DFT results

[r2SCAN] Sc₂NiGa₃ [Cm]: elastic constant C11 = 185 GPa, elastic constant C12 = 61.7 GPa, elastic constant C13 = 54.4 GPa, elastic constant C22 = 182 GPa, elastic constant C23 = 83.7 GPa, elastic constant C33 = 162 GPa
[r2SCAN] HfTi₃Sb₂ [Pmc2₁]: magnetic moment = 0.00 Bohr magnetons per atom
[r2SCAN] MgGa₂ [P6/mmm]: Ga quadrupolar coupling constant CQ (absolute value) = 18.0 MHz, position of the highest-frequency peak in the gallium NQR spectrum = 9.01 MHz
[HSE06] Rb₂KThF₈ [I4̄m2]: max abs(m) in F atomic spheres = 0.13 Bohr magnetons